Computed values

r²SCAN run on TiIn2Br6 [P4/mnc, tetragonal] finished: calculated density = 4.55 g/cm3, decomposition energy (negative if stable) = 23 meV/atom, cohesion energy = 3.05 eV atom⁻¹
GGA-PBE run on C15 W2Zr finished: calculated density = 13.58 g/cm3, decomposition energy (negative if stable) = -145 meV/atom, cohesion energy = 7.81 eV atom⁻¹, DOS(EF) = 0.44 per eV per atom; vs experiment: density = 14.31 g/cm³ (Cu2Mg type)
GGA-PBE run on Na12Zn4As3 [R3m] finished: calculated density = 2.78 g/cm3, decomposition energy (negative if stable) = 31 meV/atom, cohesion energy = 1.64 eV atom⁻¹, DOS(EF) = 0.23 per eV per atom
r²SCAN run on Au2Li7As3 [Imm2, orthorhombic], no spin finished: calculated density = 6.19 g/cm3, cohesion energy = 2.85 eV atom⁻¹, DOS(EF) = 0.001 per eV per atom
r²SCAN run on MgIn [R-3m] finished: calculated density = 4.96 g/cm3, decomposition energy (negative if stable) = 21 meV/atom, cohesion energy = 2.17 eV atom⁻¹, DOS(EF) = 0.36 per eV per atom
r²SCAN run on PtLaP [P63/mmc, hexagonal] finished: calculated density = 9.52 g/cm3, cohesion energy = 5.89 eV atom⁻¹, DOS(EF) = 0.28 per eV per atom
r2SCAN+rVV10 run on HfZn2S4 [P-3m1, trigonal] finished: calculated density = 4.87 g/cm3, decomposition energy (negative if stable) = 121 meV/atom, cohesion energy = 4.40 eV atom⁻¹
r²SCAN run on iodine azide [P21/m, monoclinic] finished: calculated density = 3.01 g/cm3, decomposition energy (negative if stable) = 781 meV/atom, cohesion energy = 3.14 eV atom⁻¹
r²SCAN run on RuMg [P4/mmm, tetragonal] finished: calculated density = 6.63 g/cm3, cohesion energy = 3.84 eV atom⁻¹, DOS(EF) = 0.617 per eV per atom
r2SCAN+U run on Mn2O(PO4) [C2/c] finished: calculated density = 4.03 g/cm3
r²SCAN run on Ag2AuIn4Sn2 [P-3m1] finished: calculated density = 8.40 g/cm3, decomposition energy (negative if stable) = 46 meV/atom, cohesion energy = 2.89 eV atom⁻¹, DOS(EF) = 0.35 per eV per atom
r²SCAN run on Au2TiAl [Fm-3m] finished: calculated density = 11.81 g/cm3, decomposition energy (negative if stable) = 38 meV/atom, cohesion energy = 4.24 eV atom⁻¹, DOS(EF) = 0.45 per eV per atom
r²SCAN run on cubic manganese hexafluorozirconate finished: calculated density = 3.10 g/cm3, cohesion energy = 5.38 eV atom⁻¹; vs experiment: density = 3.177 g/cm³ (cubic, ordered ReO3 type, X-ray density)
r2SCAN+U run on K3CeF6 [Fm-3m] finished: calculated density = 2.85 g/cm3, decomposition energy (negative if stable) = 151 meV/atom
r²SCAN run on A-site-ordered Mn2YBaO6 [C2/m, monoclinic] finished: calculated density = 6.24 g/cm3, decomposition energy (negative if stable) = 57 meV/atom, cohesion energy = 5.74 eV atom⁻¹, DOS(EF) = 0.13 per eV per atom
r2SCAN+U run on Mn7Y2O10 [C2/m, monoclinic] finished: calculated density = 5.04 g/cm3, decomposition energy (negative if stable) = 52 meV/atom